First-principles data

r²SCAN predicts that tetragonal Y2HfRh5Ga2 in P4/mbm has a n(Ga 4s) per atom summed over filled states of 1.1, a normalized first moment of the occupied Ga 4s projected density of states about E_F of -7.42 eV, a n(Ga 4p) per atom summed over filled states of 2.1 and a normalized first moment of the occupied Ga 4p projected density of states about E_F of -3.50 eV. r²SCAN predicts that hexagonal Y3Mg3Pd2Zn in P-62m has a n(Y 4d) per atom summed over filled states of 2.2, a normalized first moment of the occupied Y 4d projected density of states about E_F of -1.84 eV, a n(Pd 4d) per atom summed over filled states of 9.4, a normalized first moment of the occupied Pd 4d projected density of states about E_F of -3.36 eV, a n(Zn 3d) per atom summed over filled states of 10 and a normalized first moment of the occupied Zn 3d projected density of states about E_F of -7.54 eV. r²SCAN predicts that huntite-type gadolinium gallium borate has a n(Gd 5d) per atom summed over filled states of 1.1, an occupied Gd 5d band centre relative to the VBM of -3.13 eV, a n(Gd 4f) per atom summed over filled states of 7.1, an occupied Gd 4f band centre relative to the VBM of -2.79 eV, a n(Ga 4s) per atom summed over filled states of 0.5 and an occupied Ga 4s band centre relative to the VBM of -6.65 eV. r²SCAN gives monoclinic Fe2As3S in Pm a n(S 3p) per atom summed over filled states of 4.4 and a normalized first moment of the occupied S 3p projected density of states about E_F of -4.67 eV. r2SCAN+rVV10 predicts that Sb5O7F in C2/m has a n(F 2p) per atom summed over filled states of 5.7 and an occupied F 2p band centre relative to the VBM of -3.13 eV. r2SCAN+rVV10 predicts that TlSmS2 in R-3m has a n(Tl 6s) per atom summed over filled states of 1.9, an occupied Tl 6s band centre relative to the VBM of -4.52 eV, a n(Tl 6p) per atom summed over filled states of 0.9, a n(Sm 5d) per atom summed over filled states of 1.8, a n(S 3p) per atom summed over filled states of 4.7 and an occupied S 3p band centre relative to the VBM of -2.49 eV. r²SCAN predicts that monoclinic La3Ni2Sn4 in C2/m has a n(La 5d) per atom summed over filled states of 2.2, a normalized first moment of the occupied La 5d projected density of states about E_F of -2.10 eV, a n(La 4f) per atom summed over filled states of 0.2, a normalized first moment of the occupied La 4f projected density of states about E_F of -1.47 eV, a n(Ni 3d) per atom summed over filled states of 8.9 and a normalized first moment of the occupied Ni 3d projected density of states about E_F of -1.66 eV. r²SCAN predicts that rhombohedral YPuAs2 in R-3m has a n(Y 4d) per atom summed over filled states of 1.9, a n(Pu 6d) per atom summed over filled states of 2.2, a n(Pu 5f) per atom summed over filled states of 5.3, a normalized first moment of the occupied Pu 5f projected density of states about E_F of -0.97 eV, a n(As 4s) per atom summed over filled states of 1.4 and a normalized first moment of the occupied As 4s projected density of states about E_F of -10.28 eV. r²SCAN gives ThOs4P12 in Im-3 a n(Th 6d) per atom summed over filled states of 2.5, an occupied Th 6d band centre relative to the VBM of -5.14 eV, a n(Th 5f) per atom summed over filled states of 0.8, an occupied Th 5f band centre relative to the VBM of -2.45 eV, a n(Os 5d) per atom summed over filled states of 7.1 and an occupied Os 5d band centre relative to the VBM of -3.26 eV. r²SCAN predicts that monoclinic PbBiO(AsO4) in C2/m has a n(Pb 6s) per atom summed over filled states of 1.9, an occupied Pb 6s band centre relative to the VBM of -5.02 eV, a n(Pb 6p) per atom summed over filled states of 0.9, an occupied Pb 6p band centre relative to the VBM of -3.02 eV, a n(Bi 6s) per atom summed over filled states of 1.7 and an occupied Bi 6s band centre relative to the VBM of -8.30 eV. r²SCAN predicts that monoclinic La2RuAu in P2/m has a n(Au 5d) per atom summed over filled states of 9.6 and a normalized first moment of the occupied Au 5d projected density of states about E_F of -4.86 eV. r2SCAN+rVV10 predicts that monoclinic K2HgSe2 in C2/m has a n(K 3p) per atom summed over filled states of 6.0, an occupied K 3p band centre relative to the VBM of -13.22 eV, a n(Hg 5d) per atom summed over filled states of 9.9, an occupied Hg 5d band centre relative to the VBM of -6.71 eV, a n(Se 4p) per atom summed over filled states of 5.1 and an occupied Se 4p band centre relative to the VBM of -1.14 eV. r²SCAN gives monoclinic Sr3CuAu3 in C2/m a n(Cu 3d) per atom summed over filled states of 9.9, a normalized first moment of the occupied Cu 3d projected density of states about E_F of -2.64 eV, a n(Au 5d) per atom summed over filled states of 9.8 and a normalized first moment of the occupied Au 5d projected density of states about E_F of -4.74 eV. r2SCAN+U+rVV10 gives tetragonal InVI2F in P4/mmm a n(In 5s) per atom summed over filled states of 1.9, an occupied In 5s band centre relative to the VBM of -3.50 eV, a n(In 5p) per atom summed over filled states of 0.8, an occupied In 5p band centre relative to the VBM of -3.35 eV, a n(V 3d) per atom summed over filled states of 3.5 and an occupied V 3d band centre relative to the VBM of -1.24 eV. r²SCAN predicts that trigonal ScMg3Ir8 in P3m1 has a n(Sc 3d) per atom summed over filled states of 1.8, a normalized first moment of the occupied Sc 3d projected density of states about E_F of -2.65 eV, a n(Ir 5d) per atom summed over filled states of 8.0 and a normalized first moment of the occupied Ir 5d projected density of states about E_F of -3.35 eV. r²SCAN gives Y2NbPd9 in P4/mmm a n(Y 4d) per atom summed over filled states of 2.0, a normalized first moment of the occupied Y 4d projected density of states about E_F of -2.97 eV, a n(Nb 4d) per atom summed over filled states of 3.9, a normalized first moment of the occupied Nb 4d projected density of states about E_F of -3.35 eV, a n(Pd 4d) per atom summed over filled states of 9.3 and a normalized first moment of the occupied Pd 4d projected density of states about E_F of -3.10 eV.